DFT results

Task: estimate the r2SCAN with HSE06 band edges + a polaron self-interaction correction result for Mg incorporated on the Zr sublattice in ordered Hf0.5Zr0.5O2 (P-1) (atomically ordered alloy) (remark: a charge may not be stable; the host's gap may be too narrow; the carriers probably lie mostly on the host's atoms).
Answer: ε(2−/1−) − Ev 1.33 eV and Ec − ε(2−/1−) 4.05 eV